First-principles data

Formula	Symmetry	System	Functional	Result
Rh9Ta2Zr	No. 164	uniaxial strain ∥ [11-20]: -2%	r2SCAN	lowest optical-branch frequency at the BZ center (negative for an imaginary mode) 97.01 cm^-1
Al4BAs3Sb2	No. 8	-	PBEsol	lowest optical-branch frequency at the BZ center (negative for an imaginary mode) 61.32 cm^-1
ordered Ga0.5Al0.5As0.5Sb0.5	No. 26	-	PET-MAD-S 1.6+D3(BJ) (machine-learned potential)	lowest optical-branch frequency at the BZ center (negative for an imaginary mode) 55.54 cm^-1
IrVZr	No. 74	-	PET-OMat-S (machine-learned potential)	lowest optical-branch frequency at the BZ center (negative for an imaginary mode) 108.4 cm^-1
stannite Cu2ZnSiTe4	I-42m	-	PBEsol	lowest optical-branch frequency at the BZ center (negative for an imaginary mode) 52.62 cm^-1; directionally averaged lattice thermal conductivity κ_L at 300 K 9.714 W/mK; basal-plane (⊥ c) lattice thermal conductivity at T = 300 K 10.14 W/mK; κ_L along the c axis at 300 K 8.860 W/mK; isotropic average of the lattice thermal conductivity tensor at 300 K in the absence of isotopic disorder 10.00 W/mK
InSbSeTe2	C2/m	-	rVV10	lowest optical-branch frequency at the BZ center (negative for an imaginary mode) 38.26 cm^-1
AlTa2C MAX phase	No. 194	(10-10)-plane biaxial strain: +2.4%	HSE06	lowest optical-branch frequency at the BZ center (negative for an imaginary mode) 60.19 cm^-1
TaWNb2S8	P3m1	-	r2SCAN+D3(BJ)	lowest optical-branch frequency at the BZ center (negative for an imaginary mode) 15.61 cm^-1